DFT results

According to RPBE, TaV2NbO10 (Amm2) (remark: doubtful: it includes the strain energy of another functional's geometry) has a mixing enthalpy with respect to Amm2 Ta$_3$NbO$_{10}$ and Amm2 V$_3$NbO$_{10}$ of 16.63 meV/atom.